1. CoAuAgSn₂ intermetallic (P3m1), FM spin arrangement: r2SCAN meta-GGA magnetic moment 0.06 μB per atom
2. tantalum tungsten molybdenum carbide (TaWMo₂C₄) (P3m1), ε_biax = +2% in the (0001) plane, all other strains zero: revTPSS density of states within about 0.2 eV of the Fermi level 0.356 states/eV per atom
3. AsTe (Fm-3m), +1.2% shear strain between [001] and [110]: v2-sregTM density of states within about 0.2 eV of the Fermi level 0.511 states/eV per atom, mean Fermi velocity 15.25 10⁵ m/s
4. C₄H₂₀Cl₆Ir₂O₆ (P1̄), ε_biax = +1.6% in the (001) plane, all other strains zero: HSE06+D3(BJ) calculated smallest direct gap 3.783 eV
5. HgVC₄N₄S₄ (I4̄): MS-B86bl (remark: doubtful: it includes the strain energy of another functional's geometry) formation energy 0.15 eV per atom
6. Ba2TlNbO6 (R-3): r2SCAN meta-GGA (remark: doubtful) hole mass (harmonic mean over directions) 0.742 m_e
7. hexagonal Pd₂Ge: MACE-MPA-0 (machine-learned potential) formation energy -0.54 eV per atom
8. ordered CsTa₀.₂₅Nb₀.₇₅N₂ (P4̄): DFT (PBEsol) hole mass (harmonic mean over directions) 0.607 m_e, median energy of the optical transitions 4.279 eV
9. Fe7Cu (Fm-3m): r2SCAN+rVV10 volume 11.9 Å³ per atom
10. SrLa2PbO6 (R-3): r2SCAN meta-GGA hole mass (harmonic mean over directions) 1.145 m_e, shear modulus (Hill average) 43.20 GPa, Young's modulus (Hill average) 110.9 GPa, elastic constant C11 187.9 GPa, elastic constant C12 86.33 GPa
11. TiCoNiAl intermetallic (P4/nmm): DFT (PBEsol) density of states within about 0.4 eV of the Fermi level 0.804 states/eV per atom, energy relative to the F-43m order 72.52 meV/atom
12. MoAu₅ intermetallic (P6̄2m): DFT (PBEsol) density of states within about 0.2 eV of the Fermi level 0.514 states/eV per atom, spin polarisation near the Fermi level 15.90 %, largest spin moment on one atom 0.687 μB